| Crystal | Space group | System | Functional | Result |
|---|---|---|---|---|
| orthorhombic HfNb2P | Cmcm | P = 15 GPa | r2SCAN | cell length a 3.418 Å; b lattice parameter 9.640 Å; lattice parameter c 7.846 Å; crystal density 10.16 g/cm3; avg. NN distance rNN 2.534 Å; smallest first-neighbour distance of hafnium 2.663 Å |
| orthorhombic YPd2Zn | Pmma | - | r2SCAN | formation energy per atom -0.71 eV/atom |